- ordered CaSnSb0.5P0.5 (P4mm): LAK density of states within about 0.2 eV of the Fermi level 0.234 states/eV per atom
- Rh1 Sn2 (Fm-3m), +2% biaxial strain in the (001) plane, other dimensions held: r²SCAN+rVV10 density of states within about 0.2 eV of the Fermi level 0.380 states/eV per atom, mean Fermi velocity 8.581 10⁵ m/s, energy relative to the unstrained cell 12.68 meV/atom, mean in-plane stress, positive in tension 4.710 GPa
- NiIn4 (Pm-3m): SOGGA density of states within about 0.2 eV of the Fermi level 0.512 states/eV per atom
- Ga1 N1 Rh1 Sr2 (P4/mmm): optPBE-vdW density of states within about 0.2 eV of the Fermi level 0.625 states/eV per atom